Simulation summary

We ran r2SCAN on GdVWO6 (space group No. 149) and found that its largest atomic moment is 6.86 μB and its magnetisation is 0.52 T.